First-principles data

formula, system, theory, remark, transition level above valence band of amorphous InGaZnO4 (0/-1) [eV]
an O vacancy with added N near the interface of amorphous SiO2 on amorphous InGaZnO4 (model 2), 0.5 Å into the amorphous InGaZnO4 from interface 1, HISS, one site in one model; the same calculation in HSE06 missed its lab check, 2.53